Calculated properties

Sr<sub>4</sub>Bi<sub>3</sub>F<sub>17</sub> (P1); HSE; theoretical E<sub>g</sub> (direct): 6.41 eV; theoretical SOC-corrected band gap: 5.51 eV; theoretical direct gap E<sub>g</sub>,dir with spin-orbit coupling included: 5.52 eV
FrZnCrF<sub>6</sub> (Imma); HSE; theoretical E<sub>g</sub> (direct): 5.41 eV; theoretical SOC-corrected band gap: 5.39 eV
AgTe<sub>2</sub>S<sub>4</sub> (C2/m); HSE; theoretical E<sub>g</sub> (direct): 0.62 eV; theoretical SOC-corrected band gap: 0.18 eV; theoretical direct gap E<sub>g</sub>,dir with spin-orbit coupling included: 0.60 eV
K<sub>2</sub>NaLiSe<sub>2</sub> (Ibam); HSE; theoretical E<sub>g</sub> (direct): 3.32 eV; theoretical SOC-corrected band gap: 3.19 eV; theoretical direct gap E<sub>g</sub>,dir with spin-orbit coupling included: 3.19 eV
CeHoH<sub>2</sub>I<sub>4</sub> (P-6m2); HSE (remark: 4f levels left out); theoretical E<sub>g</sub> (direct): 3.38 eV
LaCeBr6 (Amm2); HSE; theoretical E<sub>g</sub> (direct): 4.03 eV
Sr<sub>4</sub>RuO<sub>6</sub> (R-3c); HSE; theoretical E<sub>g</sub> (direct): 1.94 eV
K<sub>5</sub>TlF<sub>8</sub> (I-4); HSE; theoretical E<sub>g</sub> (direct): 5.08 eV; theoretical SOC-corrected band gap: 5.08 eV; theoretical direct gap E<sub>g</sub>,dir with spin-orbit coupling included: 5.08 eV
Na3Ca2PaTe6 (C2/m); HSE; theoretical E<sub>g</sub> (direct): 2.33 eV; theoretical SOC-corrected band gap: 1.97 eV; theoretical direct gap E<sub>g</sub>,dir with spin-orbit coupling included: 2.07 eV
Ba<sub>2</sub>Sc<sub>2</sub>(B<sub>2</sub>O<sub>5</sub>)(BO<sub>3</sub>)<sub>2</sub> (C2/c); HSE; theoretical E<sub>g</sub> (direct): 5.32 eV; theoretical SOC-corrected band gap: 5.32 eV
DyHoGeCl2 (P3m1); HSE (remark: 4f levels left out); theoretical E<sub>g</sub> (direct): 0.90 eV
Tl2(SH)Cl (P21/m); HSE; theoretical E<sub>g</sub> (direct): 2.43 eV; theoretical SOC-corrected band gap: 2.24 eV; theoretical direct gap E<sub>g</sub>,dir with spin-orbit coupling included: 2.24 eV
MgFeCrO<sub>4</sub> (P4<sub>1</sub>22); HSE; theoretical E<sub>g</sub> (direct): 3.25 eV
GdY2SbO7 (Cmcm); r²SCAN; theoretical E<sub>g</sub> (direct): 4.13 eV; theoretical SOC-corrected band gap: 3.87 eV; vs measured: GdY2SbO7 (pyrochlore, Fd-3m): optical gap 2.44 eV
Ba<sub>3</sub>ZrTi<sub>2</sub>O<sub>9</sub> (P-3m1); HSE; theoretical E<sub>g</sub> (direct): 3.77 eV; theoretical SOC-corrected band gap: 3.59 eV
CdZnTeSe (Cc); HSE; theoretical E<sub>g</sub> (direct): 1.77 eV; theoretical SOC-corrected band gap: 1.58 eV; theoretical direct gap E<sub>g</sub>,dir with spin-orbit coupling included: 1.58 eV